First-principles data

* TaNb6Pt (Amm2): r2SCAN color coordinate L* 85, color coordinate a* -1, colour coordinate b* 7, chroma C* 7
* Ag4Ga2Al3 (P3m1): r2SCAN abs. cross section per particle volume (small sphere in water, 400–700 nm) 6.9 μm²/μm³, abs. cross section per particle volume (small sphere in water, 700–1350 nm) 1.5 μm²/μm³